Relaxed structures from a DFT study of C on As's site at the Al core of the 90° Shockley partial in AlAs (F-43m)

They can include metastable forms and reference structures, such as a clean host or a free molecule. Learned potentials proposed many of the starting structures, and made any amorphous part.

The defect in the dipole's cell (Al288As287C, charge -1), relaxed in r2SCAN:
576
Lattice="19.6482 -19.728 0.0167 22.0094 19.728 -0.0284 0 0 16.0645" pbc="T T T"
As 15.688 -13.555 0.01
Al 18.021 -12.735 0.009
As 10.992 -10.257 0.023
As 17.985 -10.271 0.008
Al 20.312 -9.457 0.005
As 20.346 -6.992 0.007
As 27.23 -7.012 0.002
Al 22.667 -6.171 0.004
Al 29.538 -6.227 0.022
Al 8.609 -6.094 0.009
As 29.605 -3.755 0.019
As 36.278 -3.798 -0.007
As 22.796 -3.703 0.002
Al 18.212 -2.87 0.002
Al 3.823 -2.847 0.003
Al 1.115 0.421 0.004
Al 7.92 0.441 0.001
As 35.48 2.836 0.011
As 21.191 2.874 -0.003
Al 23.519 3.715 -0.005
Al 37.811 3.711 -0.014
Al 16.661 3.752 -0.005
As 30.654 6.124 0.04
As 16.748 6.196 0.006
As 23.635 6.175 0
Al 19.043 6.999 0.001
Al 25.964 6.996 0.006
Al 32.993 6.982 0.005
As 12.153 9.418 -0.009
As 19.066 9.453 0.006
As 26.002 9.46 0.001
Al 14.452 10.21 0.029
Al 21.365 10.285 -0.003
Al 28.328 10.294 0.011
As 21.326 12.746 -0.008
As 28.302 12.759 -0.007
Al 16.718 13.48 -0.002
Al 23.634 13.576 -0.013
As 23.519 16.034 -0.026
Al 18.885 16.83 -0.023
As 3.449 -0.406 0.056
Al 30.637 3.64 0.101
As 14.429 12.66 0.075
Al 31.92 -3.024 0.231
Al 13.962 0.615 0.246
As 32.475 -0.612 0.744
Al 11.628 0.608 1.335
As 12.254 -3.563 1.849
As 34.778 -0.616 1.751
Al 12.192 -6.045 1.948
As 28.851 -0.475 1.944
Al 24.37 0.427 1.937
As 10.954 2.93 1.922
Al 6.514 3.739 1.911
As 17.002 -16.838 2.007
Al 19.328 -16.017 2.004
As 19.191 -13.56 2.012
As 26.074 -13.54 1.984
Al 14.489 -12.756 2.021
Al 21.51 -12.749 2.006
As 14.481 -10.274 2.015
As 21.463 -10.287 2.008
As 28.338 -10.281 1.999
Al 23.778 -9.48 2
Al 30.651 -9.532 2.011
Al 9.829 -9.382 2.033
Al 16.822 -9.448 2.018
As 30.643 -7.094 2.017
As 16.86 -6.978 2.022
As 23.797 -7.014 2.006
As 9.839 -6.888 2.017
Al 19.2 -6.164 2.017
Al 26.102 -6.196 2.007
As 5.035 -3.658 2.023
As 19.334 -3.699 2.021
As 26.198 -3.729 2.002
Al 35.15 -3.049 2.019
Al 21.674 -2.867 2.007
Al 28.503 -2.938 2.018
Al 7.362 -2.77 2.048
Al 14.697 -2.81 1.984
As 22.021 -0.414 1.989
Al 4.652 0.429 2.044
Al 17.538 0.408 2.032
Al 39.328 0.435 1.966
As 4.242 2.872 1.99
As 17.753 2.87 2.005
As 24.691 2.879 1.994
Al 34.207 3.594 2.023
Al 20.057 3.703 2.008
Al 27.058 3.686 2.004
Al 13.218 3.788 1.969
As 34.155 6.091 2.005
As 13.29 6.227 2.005
As 20.175 6.163 2.01
As 27.141 6.156 2.01
Al 8.719 7.002 1.953
Al 15.596 6.981 2.015
Al 22.482 7.001 2.009
As 15.611 9.428 2.033
As 22.522 9.464 2.008
As 29.516 9.459 2.021
Al 17.905 10.25 2.016
Al 24.838 10.297 2.008
As 17.868 12.706 2.017
As 24.812 12.761 2
Al 20.158 13.55 2.002
Al 27.134 13.608 2.003
As 20.041 16.01 1.987
Al 22.331 16.856 1.98
As 21.995 19.31 1.978
Al 32.933 -6.313 2.125
As 15.264 -0.416 2.061
Al 29.487 6.973 2.05
As 7.031 -0.325 2.153
As 31.769 2.786 2.156
As 32.892 -3.874 2.267
Al 31.08 0.414 2.478
As 11.784 -0.383 3.66
Al 11.201 -2.751 3.924
As 38.119 -0.42 3.917
Al 27.702 0.416 3.9
Al 35.743 0.421 3.888
As 20.462 -16.85 4.023
Al 22.77 -16.028 4.027
As 15.691 -13.563 4.022
As 22.642 -13.573 4.022
Al 24.947 -12.765 4.017
Al 18.026 -12.745 4.022
As 10.992 -10.262 4.034
As 17.991 -10.281 4.021
As 24.894 -10.309 4.018
Al 20.318 -9.466 4.02
Al 27.194 -9.507 4.013
Al 13.32 -9.392 4.013
As 27.187 -7.062 4.018
As 20.351 -7.002 4.018
As 13.337 -6.903 3.991
Al 29.501 -6.347 4.026
Al 22.671 -6.184 4.016
Al 15.7 -6.118 4.026
Al 8.685 -5.99 4.033
As 29.492 -3.924 4.01
As 36.286 -3.773 4.049
As 15.801 -3.651 4.035
As 22.792 -3.718 4.012
As 8.711 -3.477 4.035
Al 3.799 -2.863 4.024
Al 18.184 -2.852 4.024
Al 25.106 -2.885 4.007
As 3.45 -0.414 4.011
As 25.401 -0.425 3.978
Al 1.132 0.425 3.995
Al 14.078 0.392 4.035
Al 20.913 0.419 4.029
As 28.213 2.842 4.034
As 14.31 2.865 3.968
As 21.199 2.875 4.015
As 35.468 2.865 4.009
As 7.551 3.022 4
Al 16.607 3.683 4.009
Al 23.528 3.711 4.006
Al 37.821 3.703 3.987
Al 9.856 3.775 3.956
As 16.716 6.144 4.022
As 9.856 6.224 3.962
As 23.646 6.176 4.012
Al 12.15 7.006 4.01
Al 19.018 6.969 4.017
Al 25.975 7.007 4.015
Al 32.994 6.973 4.019
As 12.148 9.447 4.019
As 19.053 9.428 4.02
As 26.023 9.479 4.013
Al 14.461 10.201 4.049
Al 21.353 10.27 4.016
Al 28.354 10.332 4.021
As 21.316 12.731 4.01
As 28.361 12.818 4.007
Al 16.721 13.496 4.033
Al 23.623 13.565 4.005
As 23.501 16.023 3.992
Al 18.883 16.853 3.985
As 18.572 -0.408 4.083
As 30.65 6.117 4.082
As 14.448 12.64 4.092
Al 30.623 3.634 4.151
Al 31.702 -3.048 4.27
Al 8.043 0.625 4.256
As 31.188 -0.626 4.804
Al 10.359 0.603 5.377
As 28.876 -0.621 5.781
As 34.806 -0.48 5.926
Al 39.309 0.424 5.937
As 10.963 2.934 5.949
As 16.983 -16.848 6.03
Al 19.318 -16.028 6.044
As 19.182 -13.568 6.036
As 26.072 -13.54 6.048
Al 21.504 -12.758 6.04
Al 14.523 -12.717 6.03
As 21.455 -10.296 6.033
As 28.34 -10.288 6.022
As 14.497 -10.247 6.017
Al 23.77 -9.491 6.036
Al 30.647 -9.515 6.048
Al 9.83 -9.386 6.043
Al 16.835 -9.439 6.025
As 16.872 -6.976 6.02
As 23.782 -7.028 6.031
As 9.838 -6.894 6.041
Al 19.209 -6.164 6.024
Al 26.087 -6.225 6.028
Al 12.19 -6.051 6.021
As 26.159 -3.769 6.024
As 5.011 -3.689 6.026
As 19.342 -3.704 6.02
As 12.247 -3.567 6.021
Al 28.466 -3.044 6.007
Al 21.68 -2.873 6.02
Al 35.125 -2.947 6.038
Al 7.326 -2.787 6.034
As 22.036 -0.422 6.028
Al 24.352 0.439 6.005
As 4.232 2.877 6.034
As 17.724 2.866 6.029
As 24.676 2.889 6.02
Al 13.248 3.72 5.989
Al 20.042 3.691 6.021
Al 27.029 3.709 6.019
Al 34.283 3.703 6.05
As 13.284 6.175 6.006
As 20.166 6.155 6.025
As 27.133 6.173 6.029
As 34.202 6.168 6.024
Al 8.723 6.988 5.992
Al 15.584 6.964 6.033
Al 22.478 6.99 6.02
As 22.517 9.453 6.022
As 29.511 9.473 6.036
Al 17.904 10.234 6.029
Al 24.834 10.283 6.02
As 17.877 12.687 6.029
As 24.802 12.745 6.012
Al 20.159 13.554 6.016
Al 27.122 13.585 6.011
As 20.041 16.018 5.997
Al 22.332 16.863 6
As 22.009 19.321 5.973
As 30.641 -7.072 6.055
Al 32.941 -6.306 6.112
Al 14.659 -2.787 6.063
As 6.754 -0.393 6.098
Al 4.481 0.418 6.062
Al 17.361 0.417 6.076
Al 6.513 3.738 6.089
Al 29.475 6.994 6.066
As 15.607 9.414 6.054
As 32.909 -3.863 6.198
As 14.975 -0.341 6.191
As 31.948 2.839 6.173
Al 32.594 0.457 6.489
As 10.207 -0.404 7.672
Al 10.834 -2.771 7.936
Al 27.94 0.422 7.917
Al 35.963 0.4 7.887
As 15.688 -13.555 8.042
Al 18.021 -12.735 8.044
As 17.984 -10.271 8.039
As 24.912 -10.298 8.049
Al 20.312 -9.457 8.04
Al 27.211 -9.474 8.032
Al 13.33 -9.419 8.031
As 20.345 -6.992 8.038
As 27.23 -7.013 8.037
As 13.369 -6.947 8.008
Al 22.666 -6.171 8.035
Al 15.721 -6.143 8.031
As 36.277 -3.799 8.025
As 15.851 -3.687 8.028
As 22.796 -3.703 8.032
Al 18.211 -2.87 8.033
Al 25.117 -2.868 8.025
Al 3.821 -2.848 8.047
As 18.571 -0.426 8.03
As 25.559 -0.419 7.954
As 38.264 -0.434 7.973
Al 1.11 0.422 8.048
Al 20.891 0.419 8.016
As 35.48 2.836 8.041
As 21.189 2.873 8.029
As 28.244 2.863 8.005
As 14.362 3.022 8.041
Al 9.864 3.737 7.981
Al 23.518 3.715 8.027
Al 37.811 3.711 8.017
Al 16.652 3.753 8.042
As 9.846 6.193 7.998
As 16.744 6.196 8.044
As 23.634 6.174 8.033
Al 12.145 6.966 8.017
Al 19.04 6.998 8.036
Al 25.963 6.995 8.038
Al 32.993 6.982 8.036
As 12.152 9.411 8.025
As 19.064 9.452 8.041
As 26.001 9.459 8.034
Al 21.364 10.284 8.031
Al 28.328 10.293 8.045
As 21.325 12.745 8.026
As 28.301 12.757 8.028
Al 16.717 13.478 8.031
Al 23.633 13.575 8.022
As 23.517 16.033 8.01
Al 18.884 16.829 8.01
As 20.486 -16.847 8.058
Al 22.811 -16.031 8.093
As 22.653 -13.572 8.051
Al 24.963 -12.766 8.081
As 10.992 -10.257 8.054
Al 29.538 -6.228 8.058
Al 8.609 -6.098 8.055
As 29.604 -3.755 8.052
As 8.511 -3.642 8.065
As 3.441 -0.406 8.105
Al 7.919 0.433 8.077
As 7.603 2.893 8.128
Al 30.637 3.641 8.131
As 30.654 6.124 8.071
Al 14.45 10.206 8.063
As 14.428 12.657 8.108
Al 31.92 -3.024 8.264
Al 13.942 0.621 8.292
As 32.476 -0.613 8.776
Al 11.608 0.63 9.394
As 34.778 -0.617 9.783
As 12.258 -3.567 9.892
As 16.986 -16.842 10.043
Al 19.308 -16.017 10.05
As 19.185 -13.559 10.049
As 14.48 -10.275 10.045
As 21.459 -10.284 10.044
As 28.336 -10.292 10.033
Al 23.77 -9.465 10.044
Al 30.646 -9.541 10.047
Al 16.821 -9.447 10.049
As 23.794 -7.002 10.041
Al 19.199 -6.163 10.047
Al 26.101 -6.193 10.04
Al 12.195 -6.048 9.985
As 26.198 -3.726 10.034
Al 21.673 -2.866 10.037
Al 14.698 -2.811 10.019
As 28.851 -0.474 9.976
As 22.021 -0.413 10.019
Al 24.37 0.428 9.968
Al 39.322 0.433 10
As 10.881 2.922 10.025
As 17.754 2.868 10.042
As 24.693 2.879 10.025
Al 20.057 3.702 10.042
Al 27.059 3.686 10.036
Al 13.157 3.775 10.036
As 34.153 6.09 10.035
As 13.277 6.213 10.044
As 20.176 6.162 10.043
As 27.142 6.156 10.042
Al 8.701 6.988 10.015
Al 22.483 7.002 10.042
As 22.524 9.466 10.04
Al 24.841 10.302 10.04
As 17.864 12.701 10.05
As 24.818 12.767 10.033
Al 20.154 13.546 10.035
Al 27.141 13.621 10.037
As 20.037 16.005 10.019
Al 22.326 16.852 10.015
As 21.987 19.304 10.014
As 26.094 -13.635 10.066
Al 14.487 -12.756 10.051
Al 21.505 -12.747 10.056
Al 9.831 -9.386 10.066
As 30.642 -7.101 10.051
As 16.86 -6.977 10.052
As 9.843 -6.895 10.055
As 19.334 -3.699 10.051
As 5.048 -3.64 10.062
Al 35.149 -3.051 10.051
Al 28.503 -2.937 10.05
Al 7.37 -2.717 10.117
As 15.244 -0.414 10.104
Al 4.654 0.439 10.09
Al 17.524 0.407 10.068
As 4.336 2.887 10.082
Al 34.204 3.593 10.053
Al 15.583 6.973 10.052
Al 29.487 6.972 10.083
As 15.604 9.42 10.068
As 29.517 9.458 10.054
Al 17.898 10.245 10.05
Al 32.93 -6.317 10.157
As 7.041 -0.262 10.247
As 31.768 2.786 10.187
As 32.891 -3.877 10.299
Al 6.698 3.607 10.388
Al 31.081 0.414 10.509
As 11.741 -0.37 11.709
As 38.114 -0.424 11.95
Al 27.702 0.417 11.932
Al 35.74 0.419 11.92
Al 24.964 -12.762 12.044
As 24.89 -10.304 12.049
Al 27.19 -9.505 12.042
Al 13.321 -9.394 12.046
As 27.186 -7.061 12.049
As 13.34 -6.906 12.025
Al 22.666 -6.173 12.048
As 29.493 -3.924 12.042
As 22.79 -3.709 12.043
Al 25.106 -2.882 12.039
Al 11.199 -2.744 11.961
As 3.441 -0.418 12.044
As 25.402 -0.423 12.009
Al 1.129 0.423 12.027
As 14.302 2.863 12.006
As 21.204 2.874 12.045
As 35.458 2.863 12.041
C 7.599 3.044 12.049
Al 9.492 3.646 12.017
Al 16.599 3.68 12.041
Al 23.532 3.712 12.037
Al 37.806 3.703 12.018
As 9.817 6.132 11.992
As 23.648 6.177 12.044
Al 12.102 6.958 12.042
Al 19.016 6.967 12.049
Al 25.977 7.009 12.047
As 26.025 9.482 12.045
Al 21.352 10.269 12.048
As 21.316 12.729 12.042
As 28.364 12.822 12.04
Al 23.623 13.565 12.038
As 23.499 16.019 12.025
Al 18.879 16.848 12.018
As 20.45 -16.854 12.055
Al 22.765 -16.048 12.061
As 15.684 -13.563 12.055
As 22.65 -13.58 12.054
Al 18.017 -12.742 12.054
As 10.994 -10.267 12.067
As 17.986 -10.278 12.052
Al 20.312 -9.461 12.051
As 20.348 -6.998 12.05
Al 29.5 -6.348 12.057
Al 15.702 -6.12 12.058
Al 8.687 -5.989 12.065
As 36.281 -3.78 12.081
As 15.804 -3.654 12.067
As 8.723 -3.479 12.069
Al 3.795 -2.857 12.056
Al 18.186 -2.854 12.055
As 18.573 -0.411 12.111
Al 14.044 0.394 12.077
Al 20.914 0.419 12.059
As 28.213 2.843 12.066
As 16.715 6.141 12.054
As 30.65 6.116 12.114
Al 32.995 6.97 12.051
As 12.13 9.411 12.051
As 19.052 9.426 12.052
Al 14.442 10.182 12.081
Al 28.355 10.335 12.054
As 14.44 12.626 12.124
Al 16.713 13.487 12.066
Al 30.623 3.634 12.183
Al 31.702 -3.048 12.302
Al 7.97 1.071 12.252
As 31.189 -0.626 12.835
Al 10.294 0.694 13.369
Al 6.687 3.628 13.696
As 28.876 -0.621 13.813
As 10.925 3.005 13.933
As 26.091 -13.621 14.028
As 28.338 -10.29 14.049
Al 28.467 -3.043 14.038
Al 7.335 -2.726 14.03
As 34.806 -0.481 13.96
As 6.793 -0.317 14.041
Al 24.353 0.439 14.037
Al 39.305 0.422 13.968
As 4.324 2.889 14.011
Al 13.218 3.742 14.002
Al 20.049 3.691 14.049
As 13.286 6.189 14.034
Al 8.707 6.986 13.989
As 24.81 12.753 14.044
Al 20.158 13.553 14.047
Al 27.131 13.603 14.042
As 20.038 16.017 14.029
Al 22.33 16.86 14.03
As 22.004 19.317 14.003
As 16.967 -16.851 14.058
Al 19.296 -16.028 14.062
As 19.176 -13.567 14.064
Al 21.499 -12.756 14.054
Al 14.521 -12.718 14.064
As 21.451 -10.292 14.061
As 14.496 -10.248 14.051
Al 23.762 -9.476 14.054
Al 30.643 -9.519 14.074
Al 9.832 -9.389 14.075
Al 16.834 -9.439 14.059
As 30.641 -7.075 14.085
As 16.873 -6.977 14.054
As 23.779 -7.016 14.059
As 9.842 -6.899 14.07
Al 32.939 -6.308 14.143
Al 19.209 -6.163 14.058
Al 26.086 -6.223 14.058
Al 12.192 -6.05 14.053
As 26.159 -3.766 14.056
As 5.028 -3.667 14.052
As 19.343 -3.704 14.053
As 12.251 -3.566 14.052
Al 21.68 -2.871 14.054
Al 35.125 -2.948 14.07
Al 14.662 -2.792 14.094
As 22.038 -0.421 14.06
Al 4.497 0.429 14.077
Al 17.365 0.416 14.103
As 17.734 2.864 14.052
As 24.678 2.889 14.053
Al 27.03 3.709 14.052
Al 34.28 3.703 14.084
As 20.17 6.155 14.056
As 27.133 6.173 14.061
As 34.201 6.167 14.059
Al 15.584 6.97 14.062
Al 22.481 6.992 14.051
Al 29.476 6.994 14.098
As 15.606 9.418 14.085
As 22.521 9.456 14.053
As 29.512 9.473 14.068
Al 17.904 10.235 14.06
Al 24.838 10.29 14.052
As 17.876 12.687 14.061
As 32.908 -3.864 14.23
As 14.98 -0.347 14.214
As 31.946 2.838 14.207
Al 32.594 0.457 14.521
As 10.207 -0.382 15.666
Al 27.94 0.422 15.949
Al 35.963 0.4 15.92
As 7.607 2.899 15.933
Al 22.808 -16.032 16.029
Al 24.961 -12.763 16.02
As 13.37 -6.948 16.04
Al 10.83 -2.754 15.953
As 25.559 -0.419 15.987
As 38.265 -0.433 16.007
Al 20.896 0.42 16.047
As 28.244 2.863 16.039
As 14.374 3.016 16.034
Al 9.867 3.758 15.979
As 9.846 6.21 16.01
Al 12.147 6.974 16.044
As 20.483 -16.848 16.055
As 22.652 -13.572 16.061
As 24.912 -10.296 16.051
Al 27.211 -9.473 16.054
Al 13.33 -9.42 16.065
Al 15.722 -6.145 16.065
As 15.853 -3.689 16.061
As 8.51 -3.636 16.061
Al 25.117 -2.869 16.058
As 18.578 -0.427 16.057
